DFT results

Within r²SCAN+rVV10, tetragonal (P42/nmc) Hf0.5Zr0.5O2 with Ce on 12.5% of the cation sites (stress-free, one quasi-random Hf14Zr14Ce4O64 cell) (remark: this method missed its lab check) is found to have a direction-averaged clamped-strain static permittivity of 57.0, a lowest principal static κ at fixed strain of 20.7, an intermediate principal clamped static permittivity ε^S of 69.0 and an ε_max^S (static, largest principal value) of 81.2.

Within r2SCAN meta-GGA, a free-standing 1.42 nm thick (111) film of scandium trialuminide (space group Pm-3m) (6 atomic layers) is found to have a DOS at EF of 0.376 states/(eV atom).

Within scalar-relativistic Hartree-Fock, a neutral Ru atom interacting with a second neutral Ru atom in vacuum (lowest electronic state found, relative to the separate atoms) (remark: not checked against measurements) is found to have an interaction potential at an internuclear distance of 0.7 Å of 934.8 eV, an interaction potential at an internuclear distance of 0.8 Å of 541.6 eV, an interaction potential at an internuclear distance of 0.9 Å of 315.3 eV, an interaction potential at an internuclear distance of 1 Å of 187.4 eV, an interaction potential at an internuclear distance of 1.1 Å of 113.6 eV and an interaction potential at an internuclear distance of 1.2 Å of 68.96 eV.

Within PBEsol + dilute-defect thermodynamics, purple gold (space group Fm-3m) (0.2 at.% excess Au) (remark: the same calculation in r2SCAN missed its lab check on diffusion in compounds) is found to have an effective diffusion activation energy at 300 °C, Al-site vacancy mechanism, E_f + Em of 2.15 eV, an effective diffusion activation energy at 300 °C, Au-site vacancy mechanism, E_f + Em of 4.69 eV, an Arrhenius activation energy of Al antisite-vacancy pair diffusion at 300 °C, including defect formation and migration of 6.93 eV, an Arrhenius activation energy of Au antisite-vacancy pair diffusion at 300 °C, including defect formation and migration of 1.98 eV, an Ea = E_f + Em for diffusion by the Al interstitial mechanism at 300 °C, effective value of 2.83 eV and an Ea = E_f + Em for diffusion by the Au interstitial mechanism at 300 °C, effective value of 1.72 eV.

Within LAK on r²SCAN geometries, an O atom (bonded to 3 In and 1 Ga; 2.81 Å from the defect) at an O vacancy holding one H (charge +1; as H on metal; the missing O was bonded to 2 In and 2 Zn; nearest metals Zn at 1.8 Å, In at 2.2 Å, Zn at 2.6 Å, In at 3.1 Å and Ga at 3.1 Å) in amorphous 3:1:1 indium-gallium-zinc oxide (remark: such values missed their lab check; a learned potential made the glass) is found to have a ¹⁷O C_Q of 1.96 MHz.

TaSn2 (space group Fddd) (r2SCAN structure, axes a < b < c) was studied in HSE06 hybrid DFT, where its average Fermi velocity equals 5.70 ×10⁵ m/s.

Within rev-vdW-DF2//r²SCAN+rVV10, the reaction AsH3(g) → AsH2* + H* (dissociative adsorption) at the two atoms of one dimer (bare Ge and bare Ge) on otherwise H-covered Si(001)-2×1 (2.36 nm² cell) (remark: not checked against measurements) is found to have an E_ads before reaction (negative = bound) of -0.65 eV and an overall reaction energy, from the separated reactants to the product of -1.72 eV.

Within HSE06 ΔSCF on r²SCAN+rVV10 geometries, an F atom (in a molecule with no bond to the surface; bonded to S; F-S 1.55 Å; one of 2 alike) of intact adsorbed SF4 on OH-terminated amorphous Al2O3 (7.2 OH nm⁻²) (coverage 0.90 per nm²) (remark: not checked against measurements; one small patch, and a learned potential made the glass; the surface is metastable, as it has a lower form; partly dissociated, with a bond stretched by over 18%; at best metastable, as a reacted form is lower; less sure, as electrons probably drifted into a level that the hole pulls down) is found to have a F 1s core-level shift relative to F bonded to S in gas-phase SF4 (heavy-atom neighbor at 1.56 Å) of -0.29 eV.

Sn on Zn's site in wurtzite ZnO (space group P63mc) (charge +1, spin 1/2, about C3v symmetry, nucleus: Zn with 4 O at 1.95 to 2.04 Å, 3.31 Å from the atom with the most spin, mean of 3 alike) was studied in DD-PBE0 on HSE06 geometries (remark: probably depends on the cell's size; the isotropic part lacks core polarization), where its ⁶⁷Zn isotropic hyperfine interaction A_iso equals 16.7 MHz and its b(⁶⁷Zn) (hyperfine convention A∥ = a + 2b) equals 0.27 MHz.

Within B3LYP-D4/C-PCM, the second transition state (TS2) on the pathway in which OH⁻ attacks Si(OH)F2-OSiH3 (a cluster representing SiO2) in water and breaks its Si–O bond (3 further explicit waters, etchant at 1 mol/L, associative path; at this point: Si-O breaks) is found to have a distance between the central Si and the leaving O of 2.563 Å and an imaginary-mode frequency νi (magnitude) of 106 cm-1.

Within r2SCAN meta-GGA, an O atom (bonded to 2 In and 1 Ga; 3.34 Å from the defect) at interstitial H (charge -1; as a hydroxyl; nearest metals Ga at 2.4 Å, Zn at 2.5 Å, Ga at 2.7 Å, In at 2.9 Å and Zn at 3.0 Å) in low-density amorphous InGaZnO4 (5.53 g/cm³) (remark: such values missed their lab check; a learned potential made the glass; metals trap two of the electrons, and in HSE06 such forms are almost never as stable as charge +1; includes a lasting rearrangement of the glass) is found to have a ¹⁷O C_Q of 4.57 MHz and an electric field gradient asymmetry parameter of 0.73.

Within r2SCAN meta-GGA, the Ni interstitial in ferroelectric orthorhombic hafnia (in the lowest form on its migration path) (remark: not checked against measurements) is found to have an algebraically smallest eigenvalue of Pij, the elastic dipole tensor, in the 0 charge state (positive if the crystal expands) of 7.3 eV, an intermediate principal elastic dipole component, charge 0 (sign convention: positive = expansive) of 11.5 eV and a largest eigenvalue of the defect force-dipole tensor at charge 0 (positive when the defect expands the lattice) of 13.8 eV.